Calculated properties

Pb5Se4Te (R3m)
functional: DFT-r2SCAN
lowest q = 0 optical phonon frequency ν_opt (minus sign if imaginary): 25.90 1/cm

MoWTe4 (P-3m1), 2 + 2 superlattice
functional: r²SCAN+rVV10
enthalpy of formation: -0.19 eV per atom

AcLaTl2Se2S2 (P2/m), +2.25% shear, axes [010] and [100]
functional: DFT-PBEsol
computed smallest valence-to-conduction band gap at the same k-point: 1.868 eV

CdZn3S3Te (P3m1), under uniaxial strain of -1.5% in the [1-100] direction
functional: DFT-HSE06
computed VBM–CBM gap: 1.02 eV

Ba4Se2STe (Pmmm)
functional: rev-vdW-DF2
enthalpy of formation: -2.09 eV per atom

CaHgF4 (P4/nmm), 2 + 2 superlattice
functional: DFT-PBEsol
enthalpy of formation: -2.69 eV per atom

gold(III) phosphate (AuPO4) (I-4)
functional: MACE-MPA-0 (machine-learned potential)
enthalpy of formation: -1.38 eV per atom

kesterite-type CZTS, -1.2% (001) biaxial strain
functional: DFT-PBEsol
strain energy: 1.537 meV atom⁻¹
mean biaxial stress (tension positive): -1.067 GPa

Hg2GeSiAs4 (I-4), under uniaxial strain of -2% in the [001] direction
functional: PBEsol+D3
cell volume per atom: 23.8 Å³ per atom

Ge2O3 (R-3)
functional: r²SCAN+rVV10
cell volume per atom: 13.2 Å³ per atom

W2IrRh (P4/mmm)
functional: DFT-r2SCAN
enthalpy of formation: -0.22 eV per atom

Zr4PtGa (I422)
functional: DFT-r2SCAN
cell volume per atom: 20.3 Å³ per atom

TaMo3Au2 (Amm2)
functional: DFT-PBEsol
remark: without LO-TO splitting
highest Γ-point phonon frequency: 231 1/cm

RuSi2 (P4/mmm)
functional: r²SCAN+SOC
density of states N(E) averaged over approximately E_F ± 0.2 eV: 0.263 states/eV per atom

Ti4AuZn (P4/mmm), constrained to the Ti4NiZn lattice
functional: DFT (LDA)
density of states N(E) averaged over approximately E_F ± 0.2 eV: 0.682 states/eV per atom

AgZn2GaSe4 (I-42m)
functional: ωB97X
computed smallest valence-to-conduction band gap at the same k-point: 5.981 eV